Computed values

According to r²SCAN, a Pb atom occupying a Ga lattice site (5-fold site) in Ba2CuGa3Al4 (C222) (1 in 9) has a DOS within ~0.4 eV of EF of 0.322 states/eV per atom.